Calculations on a top Al atom (originally bonded to 3 F and 3 O) carrying 1 OH (the surface has 1 F fewer) on surface-fluorinated α-Al₂O₃(0001), 10.2 F nm⁻² (in a rebuilt form of the surface, 1.37 nm² cell) with r2SCAN+rVV10 (remark: the surface has many rebuilt forms, and lower ones may exist) yield a Bader atomic charge of Al of 2.62 e, a total Bader charge on the ligands of -0.84 e, a Δz of the Al atom (positive outward) of 0.02 Å, a shortest aluminum–surface bond length of 1.74 Å and a remaining surface coordination of the Al atom, ligands excluded of 5.